Computed values

Calculations on trigonal LiGaSSe (P3m1) with PBE+D4 yield a formation energy from the elements of -0.68 eV atom⁻¹. Calculations on tetragonal In$_2$PAs (P$\bar{4}$m2) (+1% biaxial strain in the (001) plane) with LDA yield a volume of 26.2 A^3/atom. Calculations on rhombohedral Cd$_2$SeTe (R3m) with RPBE yield a volume of 34.1 A^3/atom. Calculations on monoclinic Na$_2$AgAl$_3$O$_6$ (C2/m) (C2/m order with 67% unlike pairs) with PBE yield a theoretical electronic band gap of 2.13 eV. Calculations on orthorhombic TlCdI$_3$ (thallium cadmium triiodide) (Cmcm) with r²SCAN yield a formation energy from the elements of -0.87 eV atom⁻¹. Calculations on trigonal Cd$_6$S$_3$SeTe$_2$ (P3m1) (+0.75% uniaxial strain along [11-20]) with Stillinger-Weber (force field) yield a volume of 28.2 A^3/atom. Calculations on Sr2TiZrO6 (P4/mmm) with TPSS yield a volume of 13.3 A^3/atom. With PBEsol, we obtain for SrAl2SnO6 (R32) a mass density of 5.661 g/cm³, a mean NN distance of 1.965 Å, a length of lattice vector a of 5.271 Å and a length of lattice vector c of 13.03 Å.